Formula; Symmetry; System; Theory; Remark; Electron affinity χ [eV]; lab value
wurtzite BP; -; (10-10) slab, 11.0 Å thick; DFT-PBE; -; 4.46; -
NaBiO2; #11; (001) slab, 19.4 Å thick; DFT-PBE; doubtful: the cells may differ in a second way, such as a distortion that only some of them made, so their differences needn't come from the stated change; 2.20; -
Bi3SbS6; -; neutral Bi vacancy (site 3 of 3) in a sheet, 30-atom host supercell; DFT-PBE; doubtful; 5.36; -
molysite (FeCl3); R-3; sheet, 2 layers; rVV10; not the ground state; 6.89; -
ZrO2; #29; (010) slab, 10.2 Å thick; DFT-PBE; -; 3.77; ZrO2 (phase not stated): electron affinity 2.4 eV
GeBiSbSe4; #160; two-dimensional structure, number of layers: 1; rev-vdW-DF2; doubtful; 5.07; -
GeBi2Te4; #166; two-dimensional structure, 2 monolayers; r2SCAN+rVV10; -; 4.17; -
ordered As2S1.5Se1.5; #8; two-dimensional structure, number of layers: 1; DFT (LDA); doubtful; 4.52; -
ordered AlSe0.5S0.5; -; Cd substitutional on Al (next to 1 Al and 3 S) in a sheet, 7.14% Cd doping; DFT (LDA); doubtful; 5.70; -
ordered InSe0.5S0.5; -; Sb substitutional on Se in a sheet, 1 out of 8; DFT-PBEsol; doubtful; 5.57; -
BiSbTe3; #160; two-dimensional structure, 2 monolayers; HSE06@PBE; doubtful; 4.22; -
CdZnCl4; -; sheet; DFT-HSE06; -; 3.35; -
CoAlO3; R-3; (10-11) surface, 7.9 Å film; DFT-PBEsol; -; 5.74; -
γ-AlH3; -; (010) slab, 7.4 Å thick; DFT-r2SCAN; -; 3.80; -
Ba2LaNbO6; #12; (010) slab, 9.1 Å thick; WC; -; 2.52; -
ordered In0.75Ga0.25Te; #121; (100) slab, 8.3 Å thick; DFT-PBEsol; -; 4.54; -
Sc2AlN3; C2/m; (001) surface, 5.9 Å film; DFT-r2SCAN; -; 1.44; -
GeBiSbTe4; #8; two-dimensional structure, number of layers: 1; DFT-r2SCAN; doubtful; 4.75; -
ordered GaSe0.5S0.5; #8; two-dimensional structure, 4 monolayers; PBE0@PBE; doubtful; 3.11; -
trirutile MgTa2O6; -; (100) slab, 4.7 Å thick; HSE06@PBE; -; 3.98; -
ordered Si0.5Ge0.5; #166; (11-20) slab, H-terminated 5.9 Å slab; DFT-PBE; -; 3.21; -
Al2In4Te3Se3; -; two-dimensional structure; PBE+D3(BJ); doubtful; 3.70; -
Na3YCl6; #148; (11-20) slab, 10.5 Å thick; DFT-PBE; -; 2.64; -
GeSb2Te4; -; two-dimensional structure; DFT (LDA); doubtful; 4.55; -